Hf2WAl3 in R-3m, +1.5% uniaxial strain along [0001] by SG4 -> mean atomic volume 17 Å³ per atom